Palladium on the hafnium site in monoclinic hafnium oxide (charge +2, spin 1, about C1 symmetry, nucleus: O with 3 Hf at 2.16 to 2.22 Å, 2.61 Å from the atom with the most spin) was studied in HSE, where its principal ¹⁷O hyperfine value (smallest in size) equals 35.5 MHz, its principal ¹⁷O hyperfine value (middle in size) equals 36.1 MHz, its principal ¹⁷O hyperfine value (largest in size) equals -145 MHz and its core-polarization part of the isotropic ¹⁷O hyperfine coupling equals 51.6 MHz.